First-principles data

Mg substituting for Pt (next to 2 Cu and 10 Pt) in Pt7Cu in Fm-3m (1 in 28) was studied in optB88-vdW, where its N(E) within ~0.4 eV of EF equals 1.098 states/eV per atom.
Within r2SCAN meta-GGA, the (100) MgCu2SiS4 surface in I-42m (13.4 Å film) is found to have a surface energy γ of 1.08 J m-2.
the (110) L10 TaIr surface (4.0 Å film) was studied in r²SCAN+SOC, where its calculated Eg equals 0.00 eV.
Within r²SCAN+D3(BJ), SrZnIn2Sn in I4mm is found to have a calculated Eg of 0.00 eV.
Within HSE06 hybrid DFT, a neutral Ta vacancy (V_Ta) (site 2 of 3) in Ta3Mo3C4 in P4mm (40-atom cell, from the pure elements) (remark: doubtful: it includes the strain energy of another functional's geometry) is found to have a ΔEf of 4.27 eV.
the (10-10) Mg3Y3AgZn2 surface in P-62m (6.5 Å film) was studied in DFT (PBEsol), where its surface energy γ equals 1.31 J m-2.
the (110) Y2ZnIn surface in Fm-3m (12.8 Å film) was studied in r2SCAN meta-GGA, where its average distance from each atom to its closest neighbor equals 3.135 Å, its slab thickness d between the centres of the outermost atoms equals 10.64 Å and its shortest interatomic distance equals 3.065 Å.
A neutral Pt vacancy (V_Pt) in TiPtPd in Pnma (24-atom cell) was studied in DFT (PBEsol), where its N(E) within ~0.4 eV of EF equals 0.702 states/eV per atom.
A freestanding sheet of Sn2Te2Se in R-3m (2 layers) was studied in DFT-LDA, where its cleavage energy equals 0.29 J m-2.
A neutral As vacancy in Ba2As in Fm-3m (24-atom cell, As-rich) was studied in DFT-LDA, where its ΔEf equals 3.62 eV.
Within r2SCAN meta-GGA, a neutral Cu vacancy (14-fold site) in SrCu12 in C2/m (26-atom cell) is found to have a N(E) within ~0.4 eV of EF of 0.309 states/eV per atom.
Within LAK, Pb substituting for Tl in TlBiSSe in R3m (1 in 7) (remark: doubtful: it includes the strain energy of another functional's geometry) is found to have a substitution energy of 0.72 eV.
A neutral Se vacancy (V_Se) (site 1 of 3) in Hg7Se3Te4 in Cm (42-atom cell, from the pure elements) was studied in DFT (PBEsol), where its ΔEf equals 1.37 eV.
Sc3Hf4Zr4 in Immm was studied in HSE06 hybrid DFT (remark: doubtful: it includes the strain energy of another functional's geometry), where its formation energy equals 0.08 eV/atom.
KSnF3 in R-3 was studied in SevenNet-0 (machine-learned potential), where its formation energy equals -2.51 eV/atom.
Within HSE06 hybrid DFT, CrPdAu2 in P4/mmm is found to have a net spin moment of 1.10 Bohr magnetons per atom.